With r2SCAN+rVV10, we obtain for Sn_3 on Ru(0001) with 1 ML of H in fcc hollows (most stable horizontal arrangement) a minimum Sn-Sn interatomic distance in the cluster of 3.16 Å, a shortest distance to a surface Ru atom of 2.70 Å, a Q_Bader of the cluster of 1.18 e, a cluster net spin magnetic moment from Hirshfeld analysis of 0.0 μB and a metal–support adhesion energy of the whole cluster, with the free cluster held in its adsorbed shape (positive if bound) of 5.85 eV.
With r2SCAN+rVV10, we obtain for Sn_5 adsorbed on pristine CoSi2(111) with an outermost Si-Co-Si trilayer (lowest-energy non-flat-lying structure) a minimum Sn-Sn interatomic distance in the cluster of 2.85 Å, a shortest distance to a surface Co atom of 2.53 Å, a Q_Bader of the cluster of 1.16 e, a cluster net spin magnetic moment from Hirshfeld analysis of 0.0 μB and a metal–support adhesion energy of the whole cluster, with the free cluster held in its adsorbed shape (positive if bound) of 10.10 eV.
With DFT-PBEsol, we obtain for Sn_2/θ-TaN(0001) with 1 ML NH occupying the next N sites (most stable horizontal arrangement) (remark: an idealized termination) a minimum Sn-Sn interatomic distance in the cluster of 3.18 Å, a shortest distance to a surface N atom of 2.17 Å, a Q_Bader of the cluster of 1.41 e, a cluster net spin magnetic moment from Hirshfeld analysis of 0.0 μB and a metal–support adhesion energy of the whole cluster, with the free cluster held in its adsorbed shape (positive if bound) of 2.36 eV.